## zinc blende ZnS (F-43m), Ag substituting for Zn, 25% Ag
LDA results
remark: doubtful
total magnetization of the cell: 0.304 μB
maximum site-projected spin moment: 0.069 μB

## CaHCl (P63/mmc), S substituting for Cl, 1 in 8
PBE results
remark: doubtful: the moment doesn't fit the electron count, so bands are partly filled on this k-mesh
total magnetization of the cell: 0.772 μB
maximum site-projected spin moment: 0.139 μB

## rhombohedral In2ZnS4, point defect V_Zn^0, 28 atoms per supercell
RPBE+D3 results
total magnetization of the cell: 2 μB
maximum site-projected spin moment: 0.348 μB

## β-Sn3N4 (No. 176), point defect C_N (site 2 of 2), substituted fraction x = 1/16
PBE results
total magnetization of the cell: 1 μB
maximum site-projected spin moment: 0.498 μB

## TiZrO4 (No. 26), point defect V_Ti^0, 24 atoms per supercell
PBE results
remark: doubtful: the moment doesn't fit the electron count, so bands are partly filled on this k-mesh
total magnetization of the cell: 2.494 μB
maximum site-projected spin moment: 0.714 μB

## AlInO3 (No. 155), point defect Pb_In, substituted fraction x = 1/8
r2SCAN+rVV10 results
total magnetization of the cell: 0.955 μB
maximum site-projected spin moment: 0.222 μB

## In3Ga2AlP6 (P3m1), neutral P vacancy (site 2 of 6), 36-atom cell
r2SCAN results
remark: doubtful
total magnetization of the cell: 1 μB
maximum site-projected spin moment: 0.111 μB

## Ga4BaSe7 (No. 7), point defect Sb_Se (site 7 of 7), substituted fraction x = 1/14
revPBE+D3(BJ) results
remark: doubtful
total magnetization of the cell: 0.333 μB
maximum site-projected spin moment: 0.194 μB

## thenardite (Na2SO4) (Fddd), V substituting for S, 25% V
LDA results
total magnetization of the cell: 1 μB
maximum site-projected spin moment: 0.140 μB

## GaInO3 (No. 155), point defect V_In^0, 40 atoms per supercell
PBEsol results
total magnetization of the cell: 2.999 μB
maximum site-projected spin moment: 0.394 μB

## Si, point defect Si_i^0, 32 atoms per supercell
PBE results
remark: doubtful
total magnetization of the cell: 0.110 μB
maximum site-projected spin moment: 0.016 μB

## Sc2O2S (No. 194), point defect Sn_Sc, substituted fraction x = 1/12
PBE results
remark: doubtful
total magnetization of the cell: 0.121 μB
maximum site-projected spin moment: 0.045 μB

## Si3GeO8 (No. 148), point defect Sb_Si, substituted fraction x = 1/6
r2SCAN results
total magnetization of the cell: 0.969 μB
maximum site-projected spin moment: 0.329 μB

## Ga2PSb (R3m), Hg substituting for Ga (next to 1 P and 3 Sb), 1 in 16
PBEsol results
remark: doubtful
total magnetization of the cell: 0.471 μB
maximum site-projected spin moment: 0.050 μB

## MoWS4 (No. 187), point defect Sb_Mo, 25% Sb-doped, under +2.25% (0001) epitaxial strain
PBE results
remark: doubtful
total magnetization of the cell: 0.000 μB
maximum site-projected spin moment: 0.000 μB

## MgZn3F8 (Immm), neutral Zn vacancy (site 1 of 2), 36-atom cell
PBEsol results
total magnetization of the cell: 2 μB
maximum site-projected spin moment: 0.186 μB